Calculated properties

When an O atom (neighbours Ga at 1.83 Å (which has 4 O), Zn at 1.94 Å (4 O), In at 2.35 Å (6 O), In at 2.50 Å (6 O); 2.53 Å from the defect) at an O vacancy (charge +2; the missing O was bonded to 2 In and 1 Ga; nearest metals Ga at 2.3 Å, In at 2.5 Å, In at 2.6 Å, Zn at 2.9 Å and In at 3.1 Å) in amorphous oxide with a metal composition of In:Ga:Zn = 3:2:1 (1 eV smearing, energy calibration from the experimental ZnO peak position) is calculated with r²SCAN with half a core hole (remark: not checked against measurements; a learned potential made the glass), the maximum cross-section σ$_{max}$ of the 1st of 3 O K-edge absorption peaks is 1.08 Mb, the cross section at the 2nd of 3 maxima in the O K-edge NEXAFS is 1.12 Mb and the O K-edge XANES intensity at the top of peak 3 of 3 (as a cross section) is 0.50 Mb.

We ran r²SCAN with half a core hole on an O atom (of a hydroxyl; neighbours Ga at 1.88 Å (which has 5 O), In at 2.59 Å (6 O); H at 0.968 Å; 0.97 Å from the defect) at interstitial H (charge +1; as a hydroxyl; nearest metals Ga at 2.4 Å, Zn at 2.6 Å, In at 3.0 Å, Ga at 3.1 Å and Zn at 3.3 Å) in amorphous oxide with a metal composition of In:Ga:Zn = 1:3:2 (1 eV smearing, energy calibration from the experimental ZnO peak position) (remark: not checked against measurements; a learned potential made the glass) and found that its maximum cross-section σ$_{max}$ of the 1st of 2 O K-edge absorption peaks is 1.05 Mb and its cross section at the 2nd of 2 maxima in the O K-edge NEXAFS is 1.15 Mb.

When an O atom (of a hydroxyl; neighbours Ga at 1.93 Å (which has 4 O), Ga at 1.98 Å (4 O); H at 0.975 Å; 0.98 Å from the defect) at interstitial H (charge +1; as a hydroxyl; nearest metals Ga at 2.4 Å, Ga at 2.5 Å, Zn at 2.8 Å, In at 3.4 Å and Zn at 3.5 Å) in amorphous In-Ga-Zn oxide (In:Ga:Zn = 1:3:6) (1 eV broadening, energy scale calibrated to ZnO's measured peak) is calculated with r²SCAN with half a core hole (remark: not checked against measurements; a learned potential made the glass), the maximum cross-section σ$_{max}$ of the 1st of 3 O K-edge absorption peaks is 1.63 Mb, the cross section at the 2nd of 3 maxima in the O K-edge NEXAFS is 0.63 Mb and the O K-edge XANES intensity at the top of peak 3 of 3 (as a cross section) is 0.54 Mb.

When an O atom (neighbours Ga at 1.78 Å (which has 4 O), Ga at 1.97 Å (6 O), Ga at 2.00 Å (6 O)) in Ga$_{2}$O$_{3}$ (amorphous) (no defects, quench #8, broadening = 1 eV, energy calibrated to expt. ZnO peak) is calculated with LAK with a full core hole on r²SCAN geometries (remark: not checked against measurements; a learned potential made the glass), the maximum cross-section σ$_{max}$ of the 1st of 3 O K-edge absorption peaks is 1.19 Mb, the cross section at the 2nd of 3 maxima in the O K-edge NEXAFS is 0.78 Mb and the O K-edge XANES intensity at the top of peak 3 of 3 (as a cross section) is 0.42 Mb.

When an O atom (neighbours Ga at 1.91 Å (which has 4 O), Ga at 1.93 Å (4 O), Ga at 2.00 Å (4 O); 2.1 Å from the defect) at an O vacancy (charge +2; the missing O was bonded to 3 Ga; nearest metals Ga at 1.9 Å, Ga at 2.8 Å, Ga at 2.9 Å, Ga at 3.1 Å and Ga at 3.6 Å) in a-GaZnO (Ga:Zn = 5:1) (1 eV smearing, energy calibration from the experimental ZnO peak position) is calculated with LAK with a full core hole on r²SCAN geometries (remark: not checked against measurements; a learned potential made the glass; includes a lasting rearrangement of the glass), the maximum cross-section σ$_{max}$ of the 1st of 2 O K-edge absorption peaks is 1.70 Mb and the cross section at the 2nd of 2 maxima in the O K-edge NEXAFS is 0.58 Mb.

We ran r²SCAN with a full core hole on an O atom (of a hydroxyl; neighbours Zn at 2.06 Å (which has 4 O), In at 2.20 Å (6 O), In at 2.32 Å (6 O); H at 0.983 Å; 0.98 Å from the defect) at interstitial H (charge +1; as a hydroxyl; nearest metals Zn at 2.4 Å, Ga at 2.4 Å, In at 2.6 Å, In at 2.6 Å and In at 2.7 Å) in amorphous oxide with a metal composition of In:Ga:Zn = 1:2:1 (1 eV smearing, energy calibration from the experimental ZnO peak position) (remark: not checked against measurements; a learned potential made the glass) and found that its maximum cross-section σ$_{max}$ of the 1st of 2 O K-edge absorption peaks is 1.33 Mb and its cross section at the 2nd of 2 maxima in the O K-edge NEXAFS is 1.16 Mb.

When an O atom (neighbours Ga at 2.00 Å (which has 5 O), Zn at 2.10 Å (4 O), In at 2.14 Å (5 O), In at 2.43 Å (6 O); 1.91 Å from the defect) at an O vacancy (charge +2; the missing O was bonded to 2 In and 2 Ga; nearest metals Ga at 2.0 Å, Ga at 2.3 Å, In at 2.5 Å, In at 2.5 Å and Ga at 3.0 Å) in amorphous InGaZnO4 (cooled at 3 K/ps) (1 eV broadening, energy scale calibrated to ZnO's measured peak) is calculated with r²SCAN with a full core hole (remark: not checked against measurements; a learned potential made the glass), the maximum cross-section σ$_{max}$ of the 1st of 2 O K-edge absorption peaks is 1.24 Mb and the cross section at the 2nd of 2 maxima in the O K-edge NEXAFS is 0.55 Mb.

We ran r²SCAN with half a core hole on an O atom (neighbours Ga at 1.90 Å (which has 4 O), Zn at 1.98 Å (4 O), Zn at 2.05 Å (4 O), Zn at 2.10 Å (4 O); 1.75 Å from the defect) at an O vacancy (charge +2; the missing O was bonded to 2 Ga and 2 Zn; nearest metals Ga at 1.8 Å, Zn at 2.3 Å, Zn at 2.6 Å, Ga at 2.6 Å and Zn at 3.0 Å) in a-GaZnO (Ga:Zn = 2:1) (1 eV smearing, energy calibration from the experimental ZnO peak position) (remark: not checked against measurements; a learned potential made the glass; includes a lasting rearrangement of the glass) and found that its maximum cross-section σ$_{max}$ of the 1st of 3 O K-edge absorption peaks is 0.95 Mb, its cross section at the 2nd of 3 maxima in the O K-edge NEXAFS is 1.24 Mb and its O K-edge XANES intensity at the top of peak 3 of 3 (as a cross section) is 0.67 Mb.

We ran LAK with a full core hole on r²SCAN geometries on an O atom (neighbours Ga at 1.88 Å (which has 4 O), Ga at 2.01 Å (5 O), In at 2.16 Å (5 O), In at 2.45 Å (5 O); 1.63 Å from the defect) at an O vacancy (charge +2; the missing O was bonded to 2 In and 1 Ga; nearest metals In at 2.1 Å, Ga at 2.2 Å, In at 2.5 Å, In at 2.9 Å and In at 3.1 Å) in amorphous In-Ga oxide (In:Ga = 1:2) (1 eV broadening, energy scale calibrated to ZnO's measured peak) (remark: not checked against measurements; a learned potential made the glass; includes a lasting rearrangement of the glass) and found that its cross-section at the top of the only O K-edge NEXAFS peak is 1.28 Mb.

We ran LAK with a full core hole on r²SCAN geometries on an O atom (neighbours In at 2.10 Å (which has 5 O), In at 2.14 Å (5 O), In at 2.19 Å (5 O); 3.18 Å from the defect) at an O vacancy (charge +2; the missing O was bonded to 3 In; nearest metals In at 2.3 Å, In at 2.5 Å, In at 3.2 Å, In at 3.6 Å and In at 3.7 Å) in a-InZnO (In:Zn = 5:1) (1 eV smearing, energy calibration from the experimental ZnO peak position) (remark: not checked against measurements; a learned potential made the glass; includes a lasting rearrangement of the glass) and found that its maximum cross-section σ$_{max}$ of the 1st of 7 O K-edge absorption peaks is 0.67 Mb, its cross section at the 2nd of 7 maxima in the O K-edge NEXAFS is 0.80 Mb, its O K-edge XANES intensity at the top of peak 3 of 7 (as a cross section) is 0.75 Mb, its absolute height of the 4th of 7 oxygen K-edge XAS peaks is 0.63 Mb, its absolute height of the 5th of 7 oxygen K-edge XAS peaks is 0.59 Mb and its absolute height of the 6th of 7 oxygen K-edge XAS peaks is 0.35 Mb.

When an O atom (neighbours Zn at 2.02 Å (which has 4 O), Zn at 2.06 Å (4 O), Zn at 2.08 Å (4 O), In at 2.13 Å (5 O); 2.32 Å from the defect) at an O vacancy (charge +2; the missing O was bonded to 3 In and 2 Zn; nearest metals Zn at 2.2 Å, In at 2.4 Å, In at 2.4 Å, Zn at 2.4 Å and In at 2.6 Å) in amorphous In-Zn oxide (In:Zn = 1:2) (1 eV broadening, energy scale calibrated to ZnO's measured peak) is calculated with LAK with a full core hole on r²SCAN geometries (remark: not checked against measurements; a learned potential made the glass), the maximum cross-section σ$_{max}$ of the 1st of 2 O K-edge absorption peaks is 1.26 Mb and the cross section at the 2nd of 2 maxima in the O K-edge NEXAFS is 0.54 Mb.

When an O atom (neighbours In at 2.05 Å (which has 4 O), In at 2.07 Å (5 O), In at 2.12 Å (5 O); 2.22 Å from the defect) at an O vacancy (charge +2; the missing O was bonded to 2 In and 2 Ga; nearest metals In at 2.2 Å, In at 2.5 Å, Ga at 2.5 Å, Ga at 2.6 Å and In at 3.0 Å) in amorphous oxide with a metal composition of In:Ga:Zn = 2:1:1 (1 eV smearing, energy calibration from the experimental ZnO peak position) is calculated with r²SCAN with a full core hole (remark: not checked against measurements; a learned potential made the glass; includes a lasting rearrangement of the glass), the maximum cross-section σ$_{max}$ of the 1st of 3 O K-edge absorption peaks is 1.27 Mb, the cross section at the 2nd of 3 maxima in the O K-edge NEXAFS is 0.60 Mb and the O K-edge XANES intensity at the top of peak 3 of 3 (as a cross section) is 0.52 Mb.

When an O atom (neighbours Ga at 1.85 Å (which has 4 O), Ga at 1.85 Å (4 O), Zn at 2.21 Å (4 O), Zn at 2.36 Å (5 O)) in amorphous Ga-Zn oxide (Ga:Zn = 1:1) (defect-free, quenched sample 4, 1 eV broadening, energy scale calibrated to ZnO's measured peak) is calculated with r²SCAN with a full core hole (remark: not checked against measurements; a learned potential made the glass), the maximum cross-section σ$_{max}$ of the 1st of 6 O K-edge absorption peaks is 0.95 Mb, the cross section at the 2nd of 6 maxima in the O K-edge NEXAFS is 0.95 Mb, the O K-edge XANES intensity at the top of peak 3 of 6 (as a cross section) is 0.88 Mb, the absolute height of the 4th of 6 oxygen K-edge XAS peaks is 0.90 Mb, the absolute height of the 5th of 6 oxygen K-edge XAS peaks is 0.63 Mb and the absolute height of the 6th of 6 oxygen K-edge XAS peaks is 0.40 Mb.

When an O atom (neighbours Ga at 1.84 Å (which has 4 O), Ga at 1.86 Å (4 O), Ga at 2.05 Å (5 O), In at 2.50 Å (7 O)) in amorphous In-Ga-Zn oxide (In:Ga:Zn = 1:4:1) (defect-free, quenched sample 5, 1 eV broadening, energy scale calibrated to ZnO's measured peak) is calculated with r²SCAN with a full core hole (remark: not checked against measurements; a learned potential made the glass), the maximum cross-section σ$_{max}$ of the 1st of 2 O K-edge absorption peaks is 1.76 Mb and the cross section at the 2nd of 2 maxima in the O K-edge NEXAFS is 0.65 Mb.

When an O atom (neighbours In at 2.11 Å (which has 5 O), In at 2.12 Å (6 O), In at 2.29 Å (5 O), In at 2.57 Å (6 O); 2.57 Å from the defect) at an O vacancy (charge 0; the missing O was bonded to 3 In; nearest metals In at 1.6 Å, In at 1.9 Å, In at 2.3 Å, In at 3.3 Å and In at 3.5 Å) in amorphous In-Ga oxide (In:Ga = 2:1) (1 eV broadening, energy scale calibrated to ZnO's measured peak) is calculated with r²SCAN with half a core hole (remark: not checked against measurements; a learned potential made the glass), the maximum cross-section σ$_{max}$ of the 1st of 4 O K-edge absorption peaks is 1.02 Mb, the cross section at the 2nd of 4 maxima in the O K-edge NEXAFS is 0.96 Mb, the O K-edge XANES intensity at the top of peak 3 of 4 (as a cross section) is 0.75 Mb and the absolute height of the 4th of 4 oxygen K-edge XAS peaks is 0.35 Mb.

When an O atom (neighbours Zn at 1.87 Å (which has 4 O), Zn at 1.89 Å (4 O), Zn at 1.90 Å (4 O)) in a-GaZnO (Ga:Zn = 1:5) (no defects, quench #3, broadening = 1 eV, energy calibrated to expt. ZnO peak) is calculated with r²SCAN with a full core hole (remark: not checked against measurements; a learned potential made the glass), the maximum cross-section σ$_{max}$ of the 1st of 3 O K-edge absorption peaks is 1.08 Mb, the cross section at the 2nd of 3 maxima in the O K-edge NEXAFS is 0.45 Mb and the O K-edge XANES intensity at the top of peak 3 of 3 (as a cross section) is 0.48 Mb.